Computed values

We ran r2SCAN+rVV10 on a neutral carbon vacancy in ZnC (space group P-3m1) (36-atom supercell) (remark: doubtful) and found that its average DOS within approximately ±0.4 eV of the Fermi level is 0.196 states/eV per atom.

We ran mBEEF on niobium replacing aluminum in AlTi3C (space group Pm-3m) (with 25% niobium) and found that its average DOS within approximately ±0.4 eV of the Fermi level is 0.675 states/eV per atom.

We ran PET-OMat-S (machine-learned potential) on ZrBaP2 (space group C2/m) and found that its V/N is 25.1 Å^3/atom.

When CdPb4Te5 (space group C2/m) is calculated with DFT (PBEsol) (remark: doubtful: it relaxed to a cell whose proportions differ from the given one's by over 8%), the formation energy per atom is -0.35 eV/atom.

We ran r2SCAN+D3(BJ)-ATM on the (101) surface of Rh5Zn (space group P4/mmm) (7.8 Å film) and found that its work function is 4.54 eV.

When Sc5YSiSe3S2 (space group Cm) is calculated with PET-MAD-S 1.6 (machine-learned potential), the elastic Debye temperature θD is 421.4 K.

When Ba2Ga3Ge (space group P6/mmm) is calculated with vdW-DF-C09 (remark: doubtful: it includes the strain energy of another functional's geometry), the alloy formation enthalpy from the P6/mmm parent compounds BaGa2 and BaGe2 is -52.23 meV/atom.

When the (110) InZnHfSc surface (space group P4mm) (8.9 Å thin film) is calculated with optB88-vdW, the average DOS within approximately ±0.2 eV of the Fermi level is 1.002 states/eV per atom.